Simulation summary

Crystal & Space group & Theory & Volume in HSE06 [Å³ per atom] & Coupling of the nearest spins in HSE06 (positive if ferromagnetic) [meV] & Sum of one spin's couplings in HSE06 [meV] & Curie-Weiss temperature in HSE06 [K] \\
\hline
LiEuN & P4$_{2}$/mmc & HSE06 & 16.91 & 4.32 & 23 & 114 \\